DFT-PBEsol run on As1 Nb1 P1 Ta1 (Imm2), (100) surface, film thickness 10.1 Å finished: density of states within about 0.2 eV of the Fermi level = 0.497 states/eV per atom
DFT-PBE run on ordered Sb2Se1.5Te1.5 (P1), neutral Se-on-Te antisite defect (Se_Te) (site 3 of 3), 30-atom cell, chemical potentials of the pure elements finished: defect formation energy = -0.2 eV
DFT (LDA) run on Al1 As1 Ga1 Sb1 (P3m1) finished: energy of formation = -0.2 eV/atom
DFT-PBEsol run on Pt1 Zn1 Zr2 (P4mm), Al atom occupying a Zn lattice site (Al_Zn), Al doping level: 12.5% finished: lattice constant a = 3.339 Å, lattice constant c = 6.523 Å, mean distance from the doped site to its 9 nearest neighbours = 2.809 Å, change in volume per atom = 0.370 %
PET-OMat-S (machine-learned potential) run on Cd4 S1 Se2 Te1 (Pm) finished: shear modulus (Hill average) = 15.41 GPa, Young's modulus (Hill average) = 41.35 GPa, highest zone-centre vibration of the computed cell = 244.0 cm⁻¹, energy of mixing from Cd4Se3Te and Cd4S3Te in the Pmm2 structure = 2.557 meV/atom, Poisson's ratio (Hill average) = 0.341, longitudinal speed of sound in a polycrystal = 3.496 km/s
PBE0@PBE run on Br1 K1 O3, (11-20) film, thickness ≈ 12 Å, S substituted for the outermost O finished: calculated band gap = 5.1 eV
DFT-r2SCAN run on Ge2 Sb4 Se3 Te5 (Cm), sheet, number of layers: 2 (remark: doubtful) finished: ionization energy = 5.9 eV
BLYP run on Cu2NiSn (Cmcm), (001) surface, 8.7 Å film (remark: doubtful) finished: density of states within about 0.2 eV of the Fermi level = 0.453 states/eV per atom